Compound & System & Method & Remark & Result \\
\hline
OH-terminated a-MoO₃ (4.1 OH/nm²) as a model for molybdenum native oxide & reaction O-H* + Ru(EtCp)2 → O-Ru(EtCp)* + EtCpH (Ru(EtCp)2 = bis(ethylcyclopentadienyl)ruthenium) at a full inhibitor layer of bis(dimethylamino)dimethylsilane (bound by SiMe2(NMe2)2 + H* → SiC4H12N* + C2H7N; 2.0 per nm²), less one molecule per cell,, 1.46 nm² surface unit cell, gas-phase pressure of 10 Pa & transition-state theory on HSE06-D3(BJ)//r²SCAN+rVV10 & not checked against measurements; from a constrained structure, not a true saddle; one patch of a glass that a learned potential made; the adsorbed precursor is ionized, so this holds only at about one per cell; with estimated vibrations & log10 of the net rate per site in s⁻¹, ignoring competing reactions (150 °C) -20.1; log10 of the net rate per site in s⁻¹, ignoring competing reactions (250 °C) -16.5; log10 of the net rate per site in s⁻¹, ignoring competing reactions (350 °C) -14.0 \\
amorphous HfO2 with 6.7 OH per nm² & tricarbonyl(cycloheptatriene)molybdenum adsorbed, 1.19 nm² cell, gas at 10 Pa & transition-state theory on HSE06-D3(BJ)//r²SCAN+rVV10 & not checked against measurements; one patch of a glass that a learned potential made & log10 of the equilibrium fractional coverage by the intact molecule, ignoring reactions (250 °C) -1.8 \\
amorphous-like RuO₂ layer on Ru(0001) with 3.8 surface OH per nm² (modelling Ru's native oxide) & reaction [C4H9S]* + MoCl5 → Cl* + [C4H9S]MoCl4 at a full inhibitor layer of butanethiol (bound by BuSH + OH* → C4H9S* + H2O; 3.8 per nm²), 1.57 nm² surface unit cell, gas-phase pressure of 10 Pa & transition-state theory on r²SCAN+rVV10 & not checked against measurements; an unconfirmed saddle; one patch of a glass that a learned potential made; the adsorbed precursor is ionized, so this holds only at about one per cell; with estimated vibrations & Arrhenius activation energy of the reaction from the adsorbed state (400 °C) 0.38 eV; log10 of the prefactor of the reaction from the adsorbed state in s⁻¹ (400 °C) 11.0; log10 of the rate constant of the reaction from the adsorbed state in s⁻¹ (400 °C) 8.2 \\
alpha-cristobalite SiO₂(101) with a surface Cl concentration of 4.9 atoms nm⁻² & reaction Cl* + RuO4 → RuO4Cl* (bound by one of its O in the place of that Cl), 1.63 nm² surface unit cell, gas-phase pressure of 10 Pa & transition-state theory on rev-vdW-DF2//r²SCAN+rVV10 & this method missed its lab check on sticking probabilities & Arrhenius activation energy of the reaction from the adsorbed state (250 °C) 1.29 eV; log10 of the rate constant of the reaction from the adsorbed state in s⁻¹ (250 °C) -1.1; log10 of the reverse rate constant in s⁻¹ (250 °C) 5.6; log10 of the forward rate per site in s⁻¹, ignoring the reverse reaction (250 °C) -10.4 \\
bare Cu(111) & reaction Ru(dmpd)2 → Ru(dmpd)* + dmpd* (Ru(dmpd)2 = bis(2,4-dimethylpentadienyl)ruthenium) at a full inhibitor layer of butanethiol (bound by BuSH → C4H9S* + ½ H2; 6.1 per nm²), 1.48 nm² cell, gas at 10 Pa & transition-state theory on optB88-vdW//r²SCAN+rVV10 & not checked against measurements; a surface atom is drawn up, over an unknown barrier; from a constrained structure, not a true saddle; with estimated vibrations & log10 of the rate constant of the reaction from the adsorbed state in s⁻¹ (250 °C) -22.9 \\
clean tungsten (110) surface & reaction [C4H9S]* + WOCl4 → Cl* + [C4H9S]WOCl3 at a full inhibitor layer of butanethiol (bound by BuSH → C4H9S* + ½ H2; 6.1 per nm²), less one molecule per cell,, lateral cell area: 1.48 nm² & rev-vdW-DF2//r²SCAN+rVV10 & not checked against measurements; from a constrained structure, not a true saddle; the reference layer relaxed to a lower form; the top may be a constrained point on the way into the layer & transition-state energy (relative to the separated reactants) -0.60 eV \\
TiN (100), bare & reaction [C4H9S]* + InCp → C5H5* + [C4H9S]In (InCp = (cyclopentadienyl)indium) at a full inhibitor layer of butanethiol (bound by BuSH → C4H9S* + ½ H2; 5.6 per nm²), 1.78 nm² surface unit cell, gas-phase pressure of 10 Pa & transition-state theory on rev-vdW-DF2//r²SCAN+rVV10 & not checked against measurements; from a constrained structure, not a true saddle; the reference layer relaxed to a lower form; with estimated vibrations & Arrhenius activation energy of the reaction from the adsorbed state (250 °C) 3.71 eV; log10 of the rate constant of the reaction from the adsorbed state in s⁻¹ (250 °C) -23.2; log10 of the reaction probability per collision (250 °C) -38.1 \\
Si(110) surface with each topmost Si atom capped by one hydrogen atom & reaction Si-H* + MoCl5 → Si-MoCl4* + HCl, 1.25 nm² surface unit cell, gas-phase pressure of 10 Pa & transition-state theory on optB88-vdW//r²SCAN+rVV10 & r2SCAN+rVV10 missed its lab check on sticking probabilities; a spin crossing wasn't calculated & log10 of the net rate per site in s⁻¹, ignoring competing reactions (150 °C) -6.5; log10 of the net rate per site in s⁻¹, ignoring competing reactions (250 °C) -4.9; log10 of the net rate per site in s⁻¹, ignoring competing reactions (350 °C) -3.7; log10 of the net rate per site in s⁻¹, ignoring competing reactions (450 °C) -2.9 \\
clean ruthenium (0001) surface & reaction [C4H10O3Si]H* + RuO4 → [C4H10O3Si]ORuO2(OH)* at a full inhibitor layer of butyltrihydroxysilane (bound by Si(nBu)(OH)3 → SiC4H11O3* + ½ H2; 5.1 per nm²), lateral cell area: 1.57 nm² & r²SCAN+rVV10 & - & Bader charge of the reacting C atom at the transition state -0.05 e; Bader charge of the reacting H atom at the transition state 0.47 e \\
bare Mo(110) & inhibitor layer of iodoethane (bound by EtI → C2H5* + I*), 1.54 nm² cell & r²SCAN+rVV10 & this method missed its lab check on layers' densities and losses & saturation coverage (until sites run out or further molecules gain over 1.8 eV less than the first) 2.6 molecules per nm² \\
amorphous TiO₂ with 4.1 OH/nm² after O-H* + Ru(cymene)(chd) → O-Ru(cymene)(chd·H)* & H2 adsorbed, lateral cell area: 1.46 nm² & r²SCAN+rVV10 & one patch of a glass that a learned potential made & shortest distance from the molecule's H to the surface's O 2.59 Å; net Bader charge of the adsorbed molecule 0.00 e \\
clean cobalt (0001) surface & reaction C2H5O* → C2H4O + H* at a full inhibitor layer of ethanol (bound by EtOH → C2H5O* + ½ H2; 5.4 per nm²), lateral cell area: 1.47 nm² & r²SCAN+rVV10 & this method missed its lab check on layers' densities and losses & activation barrier 0.97 eV; reaction energy (to the adsorbed products) 0.76 eV; reaction energy (to the separated products) 1.37 eV; desorption energy of the gaseous product 0.61 eV \\
bare Ru(0001) versus chlorinated monoclinic HfO2(-111), with 2.3 terminal Cl and 6.9 bridging Cl per nm² & initial uptake of RuO4 with no inhibitor, precursor pressure at the surface 10 Pa & transition-state theory on rev-vdW-DF2//r²SCAN+rVV10 (no better than guessing on published processes) & this method missed its lab check on sticking probabilities; first steps on ideal surfaces, not a film's selectivity; the limits are for a further step that takes 1 s or no time; this approach missed its lab check on selectivity; uptake on Ru(0001) may be too high & lower limit of log10 of the uptake rate on Ru(0001) over that on chlorinated HfO2 (150 °C) 15.5; lower limit of log10 of the uptake rate on Ru(0001) over that on chlorinated HfO2 (250 °C) 13.3; lower limit of log10 of the uptake rate on Ru(0001) over that on chlorinated HfO2 (350 °C) 11.8; upper limit of log10 of the uptake rate on Ru(0001) over that on chlorinated HfO2 (150 °C) 25.1; upper limit of log10 of the uptake rate on Ru(0001) over that on chlorinated HfO2 (250 °C) 23.4; upper limit of log10 of the uptake rate on Ru(0001) over that on chlorinated HfO2 (350 °C) 22.2 \\
hydroxylated h-La₂O₃(0001) with 10.0 OH nm⁻² & reaction O-H* + MoCl5 → O-MoCl4* + HCl at a full inhibitor layer of aniline (bound by aniline + OH* → C6H6N* + H2O; 3.3 per nm²), lateral cell area: 1.20 nm² & r²SCAN+rVV10 & not checked against measurements; a surface atom is drawn up, over an unknown barrier; from a constrained structure, not a true saddle; the reference layer relaxed to a lower form; the slab has a lower form; the surface has many forms, and lower ones may exist; the true top may be higher & transition-state energy (relative to the separated reactants) 0.06 eV; shift of the transition-state energy by the inhibitor (inhibited less uninhibited surface, each at its best site) 3.73 eV \\
Si₀.₅Ge₀.₅(100)-2×1 surface with one hydrogen atom bonded to each end of every dimer & reaction Ge-H* + Si3H8 → Ge-SiH(SiH3)2* + H2, 1.22 nm² surface unit cell, gas-phase pressure of 10 Pa & transition-state theory on rev-vdW-DF2//r²SCAN+rVV10 & not checked against measurements; one random arrangement of the alloy & log10 of the rate constant of desorption of the gaseous product in s⁻¹ (250 °C) 12.4 \\
(0001) facet of wurtzite-type ZnO bearing 5.6 bridging hydroxyl (OH) groups per square nanometer & bis(ethylcyclopentadienyl)ruthenium adsorbed on a full inhibitor layer of butanethiol (bound by BuSH + OH* → C4H9S* + H2O; 5.5 per nm²), less one molecule per cell,, lateral cell area: 1.44 nm² & transition-state theory on optB88-vdW//r²SCAN+rVV10 & not checked against measurements; the polar slab has an unscreened field; with estimated vibrations & log10 of the rate constant of molecular desorption in s⁻¹ (150 °C) 10.4; log10 of the rate constant of molecular desorption in s⁻¹ (250 °C) 11.9; log10 of the rate constant of molecular desorption in s⁻¹ (350 °C) 12.9 \\